Simulation summary

G0W0@ωB97X-D3(BJ)//ωB97X-D3(BJ) run on gaseous AlF2Cl, name: chlorodifluoroaluminium (remark: not checked against measurements) finished: binding energy of occupied level 2 (counted from the highest, with levels of like energy grouped) = 13.1 eV, binding energy of occupied level 3 (counted from the highest, with levels of like energy grouped) = 14.6 eV, binding energy of occupied level 4 (counted from the highest, with levels of like energy grouped) = 15.6 eV, binding energy of occupied level 5 (counted from the highest, with levels of like energy grouped) = 16.2 eV, binding energy of occupied level 6 (counted from the highest, with levels of like energy grouped) = 16.9 eV, binding energy of occupied level 7 (counted from the highest, with levels of like energy grouped) = 17.9 eV
G0W0@ωB97X-D3(BJ)//ωB97X-D3(BJ) run on gaseous Zn(OiPr)2, name: diisopropoxozinc (remark: not checked against measurements) finished: binding energy of occupied level 2 (counted from the highest, with levels of like energy grouped) = 10.2 eV, binding energy of occupied level 3 (counted from the highest, with levels of like energy grouped) = 10.6 eV, binding energy of occupied level 4 (counted from the highest, with levels of like energy grouped) = 12.8 eV, binding energy of occupied level 5 (counted from the highest, with levels of like energy grouped) = 12.8 eV, binding energy of occupied level 6 (counted from the highest, with levels of like energy grouped) = 13.5 eV, binding energy of occupied level 7 (counted from the highest, with levels of like energy grouped) = 13.5 eV